{"formula": "(1 0 1)-oriented Mg₂GeSe₄ surface", "sg": "I4̄2m, tetragonal", "case": "10.5 Å film", "xc": "DFT (r2SCAN)", "CBM depth below vacuum [eV]": 4.2}
{"formula": "AuAl", "sg": "I4/mcm, tetragonal", "case": "Ni incorporated on the Al sublattice (Ni_Al), 1 in 16", "xc": "hybrid DFT (HSE06)", "density of states within about 0.4 eV of the Fermi energy [states/eV per atom]": 0.250}
{"formula": "TiNbC", "sg": "R3m, rhombohedral", "case": "Si incorporated on the C sublattice (Si_C) (site 2 of 2), 1 in 8", "xc": "DFT (LDA)", "density of states within about 0.4 eV of the Fermi energy [states/eV per atom]": 0.688}
{"formula": "B19 MoPt", "xc": "rMS-RPBEl", "remark": "doubtful: it includes the strain energy of another functional's geometry", "formation energy from the elements [eV/atom]": -0.4}
{"formula": "CdHgSnSiP4", "sg": "Ama2", "xc": "PET-MAD-S 1.6 (machine-learned potential)", "Hill-averaged shear modulus G_H [GPa]": 31.34, "E_Hill [GPa]": 81.40, "maximum zone-centre phonon frequency ω_max of the modelled cell [1/cm]": 499.7, "mixing energy relative to Hg₂SnSiP₄ and Cd₂SnSiP₄ in the Ama2 structure [meV per atom]": -2.423, "Poisson's ratio from the Hill-averaged bulk and shear moduli": 0.299, "aggregate compressional wave velocity V_P [km s⁻¹]": 4.587}
{"formula": "germanium disulfide (GeS₂)", "sg": "Fdd2, orthorhombic", "xc": "hybrid DFT (HSE06)", "calculated largest energy gap near the Fermi level [eV]": 3.641, "calculated highest occupied to lowest unoccupied eigenvalue gap [eV]": 3.641, "experimental value": "GeS2 (phase not stated): band gap 3.4 eV"}
{"formula": "rock-salt magnesium selenide", "sg": "Fm3̄m, cubic", "case": "Bi incorporated on the Mg sublattice (Bi_Mg), 1 in 16", "xc": "r²SCAN+D3(BJ)", "ΔE_sub [eV]": 4.5}
{"formula": "ordered MgS₀.₅Se₀.₅", "sg": "Pmmn, orthorhombic", "xc": "DFT (r2SCAN)", "a [Å]": 3.763, "length of lattice vector b [Å]": 5.337, "unit-cell parameter c [Å]": 7.543, "crystal density [g/cm3]": 3.500, "average nearest-neighbor distance ⟨d_NN⟩ [Å]": 2.620, "shortest interatomic distance d_min [Å]": 2.595}
{"formula": "(101̄0)-oriented MgSc₂Hf surface", "sg": "R3̄m, rhombohedral", "case": "4.6 Å film", "xc": "hybrid DFT (HSE06)", "density of states within about 0.2 eV of the Fermi energy [states/eV per atom]": 1.096}
{"formula": "Co₆Hf₂ZrSi₆", "sg": "C2/m, monoclinic", "case": "Fe incorporated on the Co sublattice (Fe_Co) (site 2 of 2), 1 in 12", "xc": "r²SCAN+SOC", "density of states within about 0.4 eV of the Fermi energy [states/eV per atom]": 0.472}
{"formula": "NaAgF2", "sg": "C2/m", "xc": "hybrid DFT (HSE06)", "a [Å]": 5.835, "length of lattice vector b [Å]": 3.369, "unit-cell parameter c [Å]": 6.822, "crystal density [g/cm3]": 4.359, "average nearest-neighbor distance ⟨d_NN⟩ [Å]": 2.111, "β angle of the conventional unit cell [°]": 106.4}
{"formula": "CuGa₅", "sg": "I4/mcm, tetragonal", "case": "neutral Cu interstitial (Cuᵢ), 24-atom cell, Cu-rich", "xc": "MACE-MPA-0 (machine-learned potential)", "formation energy E_f [eV]": 0.3}
{"formula": "RbTiSe2", "case": "(001) film, about 8 Å thick (on the ordered crystal's own axes)", "xc": "DFT (PBEsol)", "largest single-site spin moment (m_max) [μB]": 0.749}
{"formula": "Ag2PdO2", "sg": "C2/m", "case": "(110) surface, 5.6 Å film", "xc": "GW (G0W0 from r²SCAN)", "calculated minimum direct band gap [eV]": 1.093}
{"formula": "ScTiO", "sg": "P4/nmm", "xc": "SevenNet-l3i5 (machine-learned potential)", "remark": "doubtful: it relaxed to a cell whose proportions differ from the given one's by over 8%", "C44 [GPa]": 52.01, "Poisson's ratio from the Hill-averaged bulk and shear moduli": 0.378, "aggregate compressional wave velocity V_P [km s⁻¹]": 6.610, "transverse wave speed c_T in a polycrystalline solid [km s⁻¹]": 2.928, "elastic Debye temperature θ_D [K]": 413.3}
{"formula": "silver gallium selenide (AgGaSe₂)", "sg": "P4̄m2, tetragonal", "case": "Al incorporated on the Ga sublattice (Al_Ga), 1 in 8", "xc": "hybrid DFT (HSE06)", "remark": "doubtful: it includes the strain energy of another functional's geometry", "ΔE_sub [eV]": -0.7}